{"formula": "an O vacancy near the interface of SiO2 on GaN(1-100)", "case": "3.9 Å into the amorphous SiO2 from interface 1, at a site bonded to 2 Si", "xc": "HSE06", "remark": "one site in one model; shallow levels aren't counted", "stable charge with the Fermi level at the VBM of GaN [e]": 2, "stable charge with the Fermi level at the CBM of GaN [e]": 0.00}